DFT results

LiBeIrCu (F-43m), (110) surface, 7.8 Å film; r²SCAN; vacuum work function: 3.57 eV
θ-Al2Cu (I4/mcm), (101) surface, 3.8 Å film; PBE+D4; vacuum work function: 4.63 eV
cubic RuAl (001) (P213), 4.8-Å-thick slab; PBEsol; vacuum work function: 4.44 eV
hexagonal ZrNbN2 (11-20) (P-6m2), 4.6-Å-thick slab; PBE; vacuum work function: 3.65 eV
Bi2Sb2SeSTe4, lead dopant on an antimony site (PbSb) (site 2 of 2) in a sheet, substitution level 1/4; PBEsol (remark: doubtful); vacuum work function: 5.83 eV
rhombohedral Zr3C2 (0001) (R-3c), 5.4-Å-thick slab; PBEsol; vacuum work function: 4.20 eV
tetragonal BaCu2As2 (101) (I4/mmm), 3.9-Å-thick slab; PBEsol; vacuum work function: 4.55 eV
orthorhombic ZrGe2 (010) (Cmcm), 14.9-Å-thick slab; PBEsol; vacuum work function: 4.26 eV
rhombohedral K2Ba3Sr3 (11-20) (R3m), 10.6-Å-thick slab; PBE; vacuum work function: 2.44 eV
tetragonal RuNi2Si6 (100) (I4/mmm), 7.8-Å-thick slab; r²SCAN; vacuum work function: 4.84 eV
dhcp Cu (0001), 18.7-Å-thick slab; PBEsol (remark: doubtful: the k-mesh, or the interpolation on it, may be too coarse); vacuum work function: 4.98 eV [lab value: Cu (phase not stated): work function 4.59 eV (one particular crystal face)]
rhombohedral AlNbN2 (11-20) (R-3m), 5.8-Å-thick slab; LDA; vacuum work function: 4.07 eV
Hf4ZrC5 (C2/m), (100) surface, 4.7 Å film; r²SCAN; vacuum work function: 4.01 eV
cubic LiPd2Sb (110) (Fm-3m), 9.0-Å-thick slab; PBE; vacuum work function: 4.15 eV
GeSb2Te4, Mg substituting for Sb (site 1 of 2) in a sheet, 1 in 8; r²SCAN (remark: doubtful); vacuum work function: 4.93 eV
monoclinic Mo4S3Te5 (Pm), 2D form, 2-layer-thick film; PBE+D3(BJ) (remark: doubtful); vacuum work function: 4.94 eV